compound	space group	case	method	remark	result
CH3NH(ads) → CH2NH(ads) + H(ads) on the Ru(10-15) surface	-	-	RPBE//rev-vdW-DF2	-	activation barrier from the adsorbed reactant 0.65 eV
Si3Ge (P-4m2) with Ga on 4.17% of the Si sites (1.5×10²¹ cm⁻³)	-	ordered alloy, periodic array of neutral dopants, site beside 2 Si and 2 Ge, at the undoped r2SCAN lattice, site symmetry mm2, no spin-orbit coupling	HSE06 on r²SCAN geometries	not checked against measurements; another form is close in energy, and other methods may prefer it	band velocity relative to the undoped band's (corrected for the array's band folding, at the Fermi surface) 1.02; spectral weight kept by the unfolded band (at the Fermi surface) 81 %; share of the band on Ga (at the Fermi surface) 8.7 %; share of the band on the replaced atom before doping (at the Fermi surface) 2.8 %
gas-phase ion-pair formation e⁻ + HfCl(OMe)3 → Hf(OMe)3⁺ + Cl⁻ + e⁻	-	-	B2GP-PLYP-D3(BJ)//ωB97X-D3(BJ)	not checked against measurements	thermochemical threshold energy at 0 K 7.83 eV
diffusion of the Co vacancy along the coincidence interface of B20 CoSi(001) with Ti-terminated TiN(111)	-	6:15 supercell match, relative rotation 0°, with the strain (1.5% and -2.4%) applied to TiN	DFT-PBEsol	the same calculation in r2SCAN missed its lab check; an idealized interface; not relaxed in its magnetic state; the saddle's electronic state is unsure; the interface was relaxed in a higher electronic state	migration barrier in the easiest direction minus the bulk's -0.47 eV; migration barrier in the easiest direction minus the bulk's, plus the segregation energy -0.70 eV
monoclinic indium gallium zinc oxide	P2/m	antisite gallium on the zinc sublattice complexed with a missing indium atom (GaZn–VIn), Ga and Zn ordered in rows, charge -1, spin 1/2, on the In site with 6 O at a mean 2.19 Å, about Cs symmetry, nucleus: O with 1 Zn at 2.02 Å and 2 In at 2.22 to 2.23 Å, with the most spin	PBEsol on HSE06 geometries	-	isotropic ¹⁷O hyperfine coupling a -20.7 MHz; axial ¹⁷O hyperfine coupling b (A∥ = a + 2b) -82.4 MHz; quadrupole coupling eQVzz/h of ¹⁷O -7.92 MHz; net spin on the atom (in its Voronoi cell) 0.578 electrons
Ir(111), with a quarter layer of O in fcc hollows (2×2)	-	surface Ir atom (bonded to O and 9 Ir, and to N of the adsorbate; 1.0 Å below the adsorbate-free surface's top heavy atom) beside intact adsorbed NH2, coverage 0.98 per nm²	r²SCAN+rVV10	-	bond length Ir-O 2.05 Å; shortest bond length Ir-Ir 2.63 Å; longest bond length Ir-Ir 2.93 Å; bond length Ir-N (to the adsorbate) 2.11 Å
pair of W(110) electrodes separated by amorphous Al2O3	-	Al atom (bonded to 4 O at 1.76 to 1.79 Å; 5.3 Å into the amorphous Al2O3 from the electrode's outer plane) in a stack	PBEsol ΔSCF on r²SCAN geometries	atoms' shifts narrowly missed their lab check; one small model of the interface; the stack has a lower, rebuilt form; the oxide's binding energies are probably too high	core-level Al 2p binding energy (from the Fermi level, calibrated to one measured line) 75.38 eV
Si0.25Ge0.75(001)-2×1:H (termination intact outside the reaction site)	-	band of the rock of SiH3 bonded to Si (mixed with the motion of the slab's own bonds; 4 modes per cell) at the reacting site after the step Si2H6(g) → SiH3* + SiH3* (at the two atoms of one dimer (bare Si and bare Si)), cell covering 2.5 square nanometres	rev-vdW-DF2	the product may have lower forms	harmonic wavenumber (intensity-weighted mean) 497 cm-1
gas-phase reaction Si(CH3)3(OC(CF3)(CHC(CF3)(O))) → Si(CH3)3(OC(CF3)(CHCO)) + CF3	-	-	a collision-limit estimate on ωB97M-V//PBE0-D3(BJ) with Lindemann falloff	not checked against measurements	log10 of an upper bound on the rate constant in s⁻¹ (300 °C, in 100 Pa of N2) -10.8
Pt	Fm-3m	Ge on Pt's site	DFT-PBEsol	this method missed its lab check	relaxation volume -0.4 Å³; slope of the formation energy with tensile biaxial strain in the (111) plane 5 meV/%; slope of the formation energy with tensile strain under uniaxial stress along [100] 1 meV/%
Mo(110) with adsorbed MoCl2	-	-	rev-vdW-DF2	this method missed its lab check	formation energy (against Mo(s), HCl(g) and H2(g)) -2.91 eV
WSi2	I4/mmm	C11b structure, in compression along [110], other stresses relaxed	DFT-r2SCAN	-	transverse strain (along [001], at 12% compressive strain) 3.7 %; transverse strain (along [001], at 14% compressive strain) 4.9 %
gas-phase reaction CdH2 → CdH + H	-	-	a collision-limit estimate on CCSD(T)//PBE0-D3(BJ)	not checked against measurements	log10 of an upper bound on the high-pressure rate constant in s⁻¹ (200 °C) -16.7; log10 of an upper bound on the high-pressure rate constant in s⁻¹ (300 °C) -10.9; log10 of an upper bound on the high-pressure rate constant in s⁻¹ (400 °C) -6.7
single gas-phase pair of neutral B and P atoms	-	most stable electronic state found within the spin-unrestricted approach	scalar-relativistic Hartree-Fock	unlike r2SCAN's	net number of unpaired spins (0.07 Å apart) 0.00; net number of unpaired spins (0.15 Å apart) 2; net number of unpaired spins (1.3 Å apart) 2; net number of unpaired spins (1.4 Å apart) 2
polar orthorhombic (Pca21) Hf0.5Zr0.5O2 with Sn on 6.25% of the cation sites and uncompensated vacancies on 1.56% of the O sites	-	stress-free, one quasi-random Hf15Zr15Sn2O63 cell, uniform polarization reversal through the tetragonal structure	r²SCAN+rVV10	not checked against measurements	switching barrier 55.7 meV per formula unit; energy of the reversed state relative to the start, with the dopants left in place 30.4 meV per formula unit; spontaneous polarization (half the charge switched along c) 48.4 μC/cm²
cubic carbon	Fd-3m	interstitial chlorine (Cl(i)), q = +1	HSE06 (partly with r²SCAN force constants) + T-matrix	not checked against measurements; from a small supercell, whose images affect the defect strongly	resonant phonon-scattering frequency 6.5 THz